compound  symmetry  system  theory  remark  result
dissociation of gas-phase CoF(CO)₂⁺ into Co(CO)₂⁺ and F  -  -  ωB97M-V//ωB97X-D3(BJ)  not checked against measurements  energy of dissociation at 0 K 3.06 eV
reactant complex of the gas-phase abstraction Ru(cymene)(tmm) + H → Ru(cyclo[C(CH(CH3)2)CHCHC(CH2)CHCH])(tmm) + H2  -  doublet; cymene: p-cymene, tmm: trimethylenemethane  ωB97M-V//ωB97X-D3(BJ)  not checked against measurements  H(298 K) − ΣH(free reactants, 298 K) 0.6 kJ mol⁻¹
surface step SiH₄* + F* ⟶ SiH₃* + HF* on tetragonal WSi₂(112) terminated by Si  -  -  rev-vdW-DF2  not checked against measurements  reaction energy for separately adsorbed reactants and products 0.91 eV
ordered Hf₀.₅Zr₀.₅O₂  P2₁  Ti on the Zr site, an ordered alloy  DD-RSH-CAM  this method missed its lab check on levels  no-phonon line energy for hole trapping by the defect in charge state -1 4.11 eV; dFC (hole capture, initial charge state -1) 1.23 eV; average phonon energy ⟨ħω⟩ for hole trapping at a defect of charge -1 70 meV; S (Huang–Rhys, lower bound) for h⁺ capture at q = -1 17.7; classical barrier height Eb for nonradiative h⁺ capture at q = -1 1.68 eV; peak emission energy Eem for hole capture at charge -1 (if radiative) 2.88 eV
SiO₂ on (001)-oriented Si  -  O atom (bonded to 2 Si at 1.62 to 1.66 Å with an angle of 156°; 2.5 Å from the defect's centre; 0.3 Å into the amorphous SiO2 from the interface) at an O vacancy (charge 0; 0.5 Å into the amorphous SiO2 from the interface) in a stack  hybrid DFT (HSE06)  one small model of the interface  ground-state intrinsic atomic orbital (IAO) charge on the oxygen atom -0.90 e
ceria (CeO₂)  -  As interstitial  G₀W₀@r²SCAN + r²SCAN relaxation energies  a lower state may be missing; r2SCAN misplaces the host's 4f levels; an unsure finite-size correction; the host's gap may be too narrow; a doubtful quasiparticle; not converged with the cell's size; not checked against measurements  transition level ε(3+/5+) measured from the VBM 1.35 eV
TiN (100), bare  -  reaction Mo(PhEt)2 → Mo(PhEt)* + PhEt* (Mo(PhEt)2 = bis(ethylbenzene)molybdenum) at a full inhibitor layer of pyridine (bound by pyridine → C5H4N* + ½ H2; 4.5 per nm²), 1.78 nm² cell  r²SCAN+rVV10  not checked against measurements; a structure isn't fully relaxed; from a constrained structure, not a true saddle  apparent barrier (transition state vs. separated reactants) 7.89 eV; TS energy on the inhibited surface relative to that on the uninhibited surface, each at its best site 7.91 eV
bare CoSi2(111), ending in a Si-Co-Si trilayer  -  B atom (in B2H5; bonded to 3 H and B, and to Si and Co of the surface) of reacted B2H6 (split into B2H5 (on Co and Si) and H (on Co)), coverage 0.91 per nm²  r²SCAN ΔSCF on r²SCAN+rVV10 geometries  its lab check passed, but had no case like this; other products may be lower  B 1s binding energy (referenced to the Fermi level, calibrated to one measured line) 189.65 eV
Si(001)-2×1 surface without adsorbates  -  band of the antisymmetric Ge-H stretch of GeH3 bonded to Si (2 modes per cell) at the reacting site after the step GeH4(g) → GeH3* + H* (at the two atoms of one dimer (bare Si and bare Si)), 2.4 nm² cell  DFT-PBEsol  the product may have lower forms  harmonic freq. (intensity-weighted avg.) 2087 1/cm
the reaction Nb(CH3)3Cl* → Nb(CH3)2Cl* + CH3* on Si-terminated NbSi2(10-12)  -  -  RPBE//rev-vdW-DF2  the path may rise further; the barrier may be too low, as DFT didn't follow the whole path; only an estimate, as no saddle converged  reaction barrier measured from the adsorbed reactant 0.04 eV
bare RuAl(110)  -  surface Ru atom (bonded to 6 Al and 4 Ru, and to Cl of the adsorbate; 0.1 Å above the adsorbate-free surface's top heavy atom; one of 2 alike) beside intact adsorbed SOCl2, coverage 1.00 per nm²  r²SCAN on r²SCAN+rVV10 geometries  partly dissociated, with a bond stretched by over 18%; at best metastable, as a reacted form is lower  Bader effective charge of ruthenium in the ground state -1.53 e; Bader charge of Ru with the core hole (hole charge included) -1.42 e; CLS_max − CLS_min for Ru 3d5/2 over like atoms (initial state) 0.06 eV
amorphous SiOCN network in which 11% of the atoms are hydrogen (simulation cell Si₄₀O₄₀N₁₈C₁₀H₁₄)  -  reaction Si-N + H2 → Si-H + H-N of one molecule with one Si-N bond, at one 1.75 Å bond picked for a low product, with the attacked Si bonded to 2 O and 2 N, and the leaving N to 3 Si at angles of 125° and 126° to the bond  transition-state theory on r²SCAN+rVV10  not checked against measurements; the glass is a bond-switching model; no tunnelling or back reaction  log₁₀ A (pre-exponential factor A in s⁻¹, with zero-point correction, 25 °C) 9.2; common logarithm of the rate constant in s⁻¹ at T = 400 °C, given a molecule neighboring the bond -8.8; log10 of the reaction rate per bond in s⁻¹ at 400 °C, in equilibrium with the gas at 1 bar -11.0; log₁₀ A (pre-exponential factor A in s⁻¹, with zero-point correction, 400 °C) 9.2; common logarithm of the rate constant in s⁻¹ at T = 900 °C, given a molecule neighboring the bond -1.3; log10 of the reaction rate per bond in s⁻¹ at 900 °C, in equilibrium with the gas at 1 bar -3.5
adsorbed MoF on Mo(110) with preadsorbed O at 6.2 atoms/nm²  -  1.12 nm² cell  RPBE//rev-vdW-DF2  the same calculation in rev-vdW-DF2 missed its lab check on clean surfaces  formation energy with Mo(s), HF(g) and H₂(g) as reference states 0.55 eV; ΔE_ads relative to the clean surface (positive = weaker adsorption) 0.89 eV
pair of neutral P and Cd atoms in vacuum  -  lowest electronic state found, relative to the separate atoms  scalar-relativistic LDA  not checked against measurements  pair interaction energy at an interatomic distance of 2 Å 0.224 eV; pair interaction energy at an interatomic distance of 2.2 Å -0.465 eV; pair interaction energy at an interatomic distance of 2.4 Å -0.606 eV; pair interaction energy at an interatomic distance of 2.6 Å -0.678 eV
the aqueous cleavage of the Si-O bond of SiF3-OSi(OH)F2 (a cluster model of SiO2) by HF  -  3 further explicit waters, etchant at 1 mol/L, associative path  ωB97M-V/SMD//B3LYP-D4  this method missed its lab check  gas-phase electronic term ΔE‡_gas of the Gibbs energy of activation at 25 °C 0.1 kJ mol⁻¹; ΔΔG‡_solv (continuum model, 25 °C) -38.7 kJ mol⁻¹; zero-point correction to the Gibbs free energy barrier at 25 °C 4.3 kJ mol⁻¹; thermal enthalpy term in the activation free energy at 25 °C -1.1 kJ mol⁻¹; entropic contribution (−TΔS‡) to the Gibbs free energy of activation at 25 °C 56.2 kJ mol⁻¹
e + Hf(NH₂)₄ → NH₂ + Hf(NH₂)₃+ + 2e (dissociative ionization, gas phase)  -  -  CCSD(T)//ωB97X-D3(BJ)  not checked against measurements  thermochemical reaction threshold ΔE(0 K) 10.40 eV